Computed values

Crystal; System; Functional; Si-Br distance (forming bond) [Å]; Si-Br Mayer bond order (forming bond)
activated complex through which NbBr5 and SiH2Cl2 exchange ligands in the gas phase to form NbHBr4 and SiHBrCl2; singlet reaction channel; ωB97X-D3(BJ); 2.39; 0.78